- BAl3N2As2 (Cmm2): r2SCAN density 4.074 g/cm³, mean distance to the nearest neighbour 1.875 Å, lattice constant a 6.122 Å, lattice constant b 7.154 Å, lattice constant c 5.018 Å, mean distance from the N site to its first shell of neighbours 1.564 Å